DFT results

PbLa3I3 (I4132)
functional: r2SCAN+rVV10
Pb 6s PDOS at EF (states/eV/Pb atom): 0.00
Pb 6p PDOS at EF (states/eV/Pb atom): 0.074
La 5d PDOS at EF (states/eV/La atom): 0.82
La 4f PDOS at EF (states/eV/La atom): 0.13
I 5p PDOS at EF (states/eV/I atom): 0.035